First-principles data

Crystal  Case  Method  Remark  Result
amorphous In-Zn oxide (In:Zn = 1:1)  In atom (bonded to 6 O; 2.70 Å from the defect) at interstitial H (charge +1; as a hydroxyl; nearest metals In at 2.4 Å, Zn at 2.4 Å, In at 2.7 Å, Zn at 2.7 Å and In at 2.7 Å)  HSE06 on r2SCAN geometries  such values missed their lab check, which had only other elements; a learned potential made the glass  quadrupole coupling C_Q of ¹¹⁵In -143 MHz
amorphous In-Ga-O with In:Ga = 3:1  In atom (bonded to 6 O at 2.12 to 2.28 Å), no defects, quench #5  LAK on r2SCAN geometries  such values missed their lab check, which had only other elements; a learned potential made the glass  quadrupole coupling C_Q of ¹¹⁵In 112 MHz
amorphous In-Zn oxide (In:Zn = 5:1)  In atom (bonded to 6 O at 2.13 to 2.42 Å), defect-free, quenched sample 6  r2SCAN with semicore states  such values missed their lab check, which had only other elements; a learned potential made the glass  quadrupole coupling C_Q of ¹¹⁵In 252 MHz
amorphous In-Zn-O with In:Zn = 1:2  In atom (bonded to 6 O; 2.20 Å from the defect) at an O vacancy (charge +2; the missing O was bonded to 2 In and 2 Zn; nearest metals In at 2.2 Å, Zn at 2.2 Å, In at 2.3 Å, Zn at 2.8 Å and Zn at 3.4 Å)  DFT (r2SCAN)  such values missed their lab check, which had only other elements; a learned potential made the glass  quadrupole coupling C_Q of ¹¹⁵In 168 MHz; field-gradient asymmetry η 0.21
amorphous In-Zn-O with In:Zn = 1:5  In atom (bonded to 5 O; to 6 O without the defect; 3.99 Å from the defect) at an O vacancy holding one H (charge +1; as H on metal; the missing O was bonded to 4 Zn; nearest metals Zn at 1.9 Å, Zn at 1.9 Å, Zn at 2.1 Å, Zn at 2.6 Å and Zn at 3.2 Å)  DFT (r2SCAN)  such values missed their lab check, which had only other elements; a learned potential made the glass  quadrupole coupling C_Q of ¹¹⁵In -200 MHz; field-gradient asymmetry η 0.60
amorphous oxide with a metal composition of In:Ga:Zn = 2:3:1  In atom (bonded to 6 O; 2.87 Å from the defect) at interstitial H (charge +1; as a hydroxyl; nearest metals Ga at 2.5 Å, In at 2.6 Å, Ga at 2.7 Å, In at 2.9 Å and Ga at 2.9 Å)  DFT (r2SCAN)  such values missed their lab check, which had only other elements; a learned potential made the glass  quadrupole coupling C_Q of ¹¹⁵In 168 MHz; field-gradient asymmetry η 0.42
amorphous In-Ga-O with In:Ga = 2:1  In atom (bonded to 6 O; 3.55 Å from the defect) at interstitial H (charge -1; as H on metal; nearest metals Ga at 1.6 Å, In at 2.3 Å, In at 2.9 Å, In at 3.5 Å and In at 3.6 Å)  DFT (r2SCAN)  such values missed their lab check, which had only other elements; a learned potential made the glass; usually not the lowest form at this charge; includes a lasting rearrangement of the glass; the sign means little, as η is near 1  quadrupole coupling C_Q of ¹¹⁵In 196 MHz; field-gradient asymmetry η 0.99
amorphous oxide with a metal composition of In:Ga:Zn = 5:1:6  In atom (with a share of the trapped electrons; neighbours O at 2.06, 2.13, 2.25 and 2.27 Å; nearest metal Zn at 3.18 Å; 1.96 Å from the defect) at an O vacancy with one H 3.2 Å away (charge -1; as H on metal; the missing O was bonded to 1 In, 1 Ga and 1 Zn; the metals nearest to the vacant site are In at 1.7 Å, In at 2.0 Å, In at 2.3 Å, Zn at 2.3 Å and Zn at 3.7 Å)  DFT (r2SCAN)  such values missed their lab check, which had only other elements; a learned potential made the glass; the structure isn't a minimum in HSE06; metals trap two of the electrons, and in HSE06 such forms are almost never as stable as charge +1  quadrupole coupling C_Q of ¹¹⁵In 245 MHz; field-gradient asymmetry η 0.55
amorphous In2O3  In atom (bonded to 5 O; 3.99 Å from the defect) at interstitial H (charge +1; as a hydroxyl; nearest metals In at 2.4 Å, In at 2.7 Å, In at 2.7 Å, In at 2.8 Å and In at 2.8 Å)  HSE06 on r2SCAN geometries  such values missed their lab check, which had only other elements; a learned potential made the glass  quadrupole coupling C_Q of ¹¹⁵In -166 MHz
amorphous In-Ga-O with In:Ga = 1:2  In atom (bonded to 6 O; 3.13 Å from the defect) at interstitial H (charge -1; as a hydroxyl; nearest metals Ga at 2.5 Å, Ga at 2.6 Å, In at 2.9 Å, In at 3.1 Å and Ga at 3.3 Å)  LAK on r2SCAN geometries  such values missed their lab check, which had only other elements; a learned potential made the glass; it may ionize in a larger cell; metals trap two of the electrons, and in HSE06 such forms are almost never as stable as charge +1  quadrupole coupling C_Q of ¹¹⁵In 227 MHz
amorphous oxide with a metal composition of In:Ga:Zn = 3:1:1  In atom (bonded to 6 O at 2.13 to 2.22 Å), no defects, quench #7  LAK on r2SCAN geometries  such values missed their lab check, which had only other elements; a learned potential made the glass  quadrupole coupling C_Q of ¹¹⁵In -57 MHz
amorphous InGaZnO4 (cooled at 3 K/ps)  In atom (with a share of the trapped electrons; neighbours O at 2.06, 2.21, 2.41 and 2.42 Å; nearest metal In at 2.85 Å; 2.13 Å from the defect) at an O vacancy with one H 2.1 Å away (charge -1; as H on metal; the missing O was bonded to 2 In, 1 Ga and 1 Zn; the metals nearest to the vacant site are In at 1.3 Å, In at 2.1 Å, Ga at 2.3 Å, Zn at 2.7 Å and Ga at 3.4 Å)  HSE06 on r2SCAN geometries  such values missed their lab check, which had only other elements; a learned potential made the glass; metals trap two of the electrons, and in HSE06 such forms are almost never as stable as charge +1; the sign means little, as η is near 1  quadrupole coupling C_Q of ¹¹⁵In -368 MHz; field-gradient asymmetry η 0.99
amorphous oxide with a metal composition of In:Ga:Zn = 2:1:3  In atom (bonded to 5 O at 2.06 to 2.24 Å), no defects, quench #4  LAK on r2SCAN geometries  such values missed their lab check, which had only other elements; a learned potential made the glass  quadrupole coupling C_Q of ¹¹⁵In -270 MHz
amorphous In-Ga-Zn oxide (In:Ga:Zn = 3:2:1)  In atom (bonded to 6 O; 2.25 Å from the defect) at an O vacancy (charge +2; the missing O was bonded to 2 In, 1 Ga and 1 Zn; nearest metals In at 2.3 Å, In at 2.3 Å, Ga at 2.3 Å, Zn at 2.4 Å and Ga at 3.6 Å)  HSE06 on r2SCAN geometries  such values missed their lab check, which had only other elements; a learned potential made the glass; includes a lasting rearrangement of the glass  quadrupole coupling C_Q of ¹¹⁵In 118 MHz
amorphous oxide with a metal composition of In:Ga:Zn = 10:1:1  In atom (bonded to 6 O; 3.59 Å from the defect) at an O vacancy holding two H (charge 0; as two H on metals; the missing O was bonded to 2 In and 1 Ga; nearest metals In at 1.8 Å, In at 2.1 Å, Ga at 2.9 Å, In at 3.2 Å and In at 3.5 Å)  DFT (r2SCAN)  such values missed their lab check, which had only other elements; a learned potential made the glass  quadrupole coupling C_Q of ¹¹⁵In 150 MHz; field-gradient asymmetry η 0.79
amorphous oxide with a metal composition of In:Ga:Zn = 1:2:1  In atom (bonded to 6 O at 2.06 to 2.59 Å), no defects, quench #8  LAK on r2SCAN geometries  such values missed their lab check, which had only other elements; a learned potential made the glass  quadrupole coupling C_Q of ¹¹⁵In 210 MHz
amorphous In-Ga-O with In:Ga = 1:1  In atom (neighbours O at 2.09, 2.11, 2.25 and 2.35 Å; H at 1.73 Å; nearest metal In at 3.15 Å; 1.73 Å from the defect) at an O vacancy with one H 2.5 Å away (charge -1; as H on metal; the missing O was bonded to 3 In; the metals nearest to the vacant site are In at 1.6 Å, In at 1.9 Å, In at 2.2 Å, Ga at 3.2 Å and In at 3.5 Å)  HSE06 on r2SCAN geometries  such values missed their lab check, which had only other elements; a learned potential made the glass; metals trap two of the electrons, and in HSE06 such forms are almost never as stable as charge +1  quadrupole coupling C_Q of ¹¹⁵In -463 MHz; field-gradient asymmetry η 0.59
amorphous In-Zn-O with In:Zn = 2:1  In atom (bonded to 5 O; 3.27 Å from the defect) at two interstitial H from a split H2 (charge 0; as one H on metal and a hydroxyl; the metals nearest to either H are Zn at 1.6 Å, Zn at 1.7 Å, In at 2.6 Å, Zn at 2.6 Å and In at 2.6 Å)  DFT (r2SCAN)  such values missed their lab check, which had only other elements; a learned potential made the glass  quadrupole coupling C_Q of ¹¹⁵In 301 MHz; field-gradient asymmetry η 0.54
amorphous In-Ga-Zn oxide (In:Ga:Zn = 5:1:3)  In atom (bonded to 5 O; to 6 O without the defect; 2.68 Å from the defect) at an O vacancy with one H 2.5 Å away (charge -1; as H on metal; the missing O was bonded to 3 In and 1 Zn; the metals nearest to the vacant site are In at 1.6 Å, In at 1.8 Å, Zn at 2.7 Å, In at 2.7 Å and In at 3.3 Å)  LAK on r2SCAN geometries  such values missed their lab check, which had only other elements; a learned potential made the glass; metals trap two of the electrons, and in HSE06 such forms are almost never as stable as charge +1  quadrupole coupling C_Q of ¹¹⁵In -234 MHz
amorphous oxide with a metal composition of In:Ga:Zn = 1:4:1  In atom (bonded to 5 O; 3.69 Å from the defect) at an O vacancy holding two H (charge 0; as two H on metals; the missing O was bonded to 3 Ga; nearest metals Ga at 2.1 Å, Ga at 2.3 Å, Ga at 2.9 Å, Zn at 3.0 Å and Ga at 3.2 Å)  LAK on r2SCAN geometries  such values missed their lab check, which had only other elements; a learned potential made the glass; includes a lasting rearrangement of the glass  quadrupole coupling C_Q of ¹¹⁵In -199 MHz
amorphous oxide with a metal composition of In:Ga:Zn = 1:3:6  In atom (bonded to 5 O; 2.79 Å from the defect) at interstitial H (charge -1; as H on metal; nearest metals Zn at 1.7 Å, Ga at 1.9 Å, Ga at 2.8 Å, In at 2.8 Å and Zn at 2.9 Å)  HSE06 on r2SCAN geometries  such values missed their lab check, which had only other elements; a learned potential made the glass; usually not the lowest form at this charge  quadrupole coupling C_Q of ¹¹⁵In -108 MHz
amorphous oxide with a metal composition of In:Ga:Zn = 2:2:1  In atom (bonded to 6 O; 3.90 Å from the defect) at interstitial H (charge +1; as a hydroxyl; nearest metals In at 2.7 Å, Zn at 2.9 Å, In at 3.0 Å, Zn at 3.0 Å and In at 3.0 Å)  HSE06 on r2SCAN geometries  such values missed their lab check, which had only other elements; a learned potential made the glass; includes a lasting rearrangement of the glass; the sign means little, as η is near 1  quadrupole coupling C_Q of ¹¹⁵In 223 MHz
amorphous oxide with a metal composition of In:Ga:Zn = 4:1:1  In atom (bonded to 6 O at 2.12 to 2.29 Å), no defects, quench #7  r2SCAN with semicore states  such values missed their lab check, which had only other elements; a learned potential made the glass  quadrupole coupling C_Q of ¹¹⁵In -195 MHz
amorphous oxide with a metal composition of In:Ga:Zn = 2:1:1  In atom (bonded to 4 O; 3.95 Å from the defect) at an O vacancy holding two H (charge 0; as two H on metals; the missing O was bonded to 3 In; nearest metals In at 1.9 Å, In at 2.1 Å, In at 2.3 Å, In at 3.1 Å and Ga at 3.4 Å)  DFT (r2SCAN)  such values missed their lab check, which had only other elements; a learned potential made the glass  quadrupole coupling C_Q of ¹¹⁵In 132 MHz; field-gradient asymmetry η 0.55